## surface reaction Ir(CH2CHCH2)(CO)(a) → Ir(CO)(a) + CH2CHCH2(a) over Si-terminated IrSi(011) (axes b < a < c)
optB88-vdW//rev-vdW-DF2 results
remark: the same calculation in rev-vdW-DF2 missed its lab check
activation barrier from the adsorbed reactant: 0.38 eV